Calculated properties

DFT (PBE) predicts that Si-site P (P(Si)) (next to 3 C) in ordered Si₂.₅Ge₀.₅C₂ (Cm) (1 out of 15) has an a of 5.529 angstrom, a unit-cell edge length b of 17.01 angstrom, a unit-cell parameter c of 3.088 angstrom, a ⟨d_NN⟩ (dopant site, 3-fold coordination) of 1.826 angstrom and a relative variation of the volume per atom of -0.471 %.